amorphous SiO2 with 4.1 OH per nm², reaction O-H* + MoCl5 → O-MoCl4* + HCl at a full inhibitor layer of 2,2,6,6-tetramethyl-3,5-heptanedione (enol) (bound by Hthd + OH* → C11H19O2* + H2O; 1.4 per nm²), less one molecule per cell,, 1.45 nm² cell, gas at 10 Pa
functional: transition-state theory on r2SCAN+rVV10
remark: not checked against measurements; from a constrained structure, not a true saddle; one patch of a glass that a learned potential made; the products lie above the transition state; the slab has a lower form; with estimated vibrations
Arrhenius activation energy of the reaction from the adsorbed state (400 °C): 0.52 eV
log10 of the prefactor of the reaction from the adsorbed state in s⁻¹ (400 °C): 13.2
log10 of the rate constant of the reaction from the adsorbed state in s⁻¹ (400 °C): 9.3
log10 of the reaction probability per collision (400 °C): -0.2